Calculated properties

Crystal; Space group; Theory; Formation enthalpy [eV per atom]
W-Os compound WOs3; Pmmn; DFT-r2SCAN; -0.03
gallium aluminum fluoride Ga5Al3F22; P1; r2SCAN+rVV10; -3.23
AlNSiTe2; P3m1; r2SCAN+rVV10; -0.27
CaOSZn; P6_3mc; DFT-r2SCAN; -2.10